When In7AlPAs7 (Pmm2) is calculated with PBEsol, the lattice constant a is 4.248 Å, the lattice constant b is 4.253 Å and the lattice constant c is 24.02 Å.
When an Ag substitutional on Mg in Mg2Pb2SnS5 (C2/m) (1 out of 6) is calculated with r2SCAN, the lattice constant a is 6.829 Å, the lattice constant b is 3.943 Å, the lattice constant c is 16.86 Å, the mean distance from the doped site to its 6 nearest neighbours is 2.814 Å and the change in volume per atom is -0.307 %.
When SrMgZn2 (R-3m) is calculated with PBEsol, the lattice constant a is 4.581 Å, the lattice constant c is 16.26 Å, the density is 4.093 g/cm³, the mean distance to the nearest neighbour is 2.817 Å and the shortest distance between two atoms is 2.689 Å.
When NiAgPd2In (Cm) is calculated with r2SCAN, the lattice constant a is 5.058 Å, the lattice constant b is 2.919 Å, the lattice constant c is 11.11 Å, the density is 10.12 g/cm³, the mean distance to the nearest neighbour is 2.676 Å and the mean distance from Ni to its 12 nearest neighbours is 2.749 Å.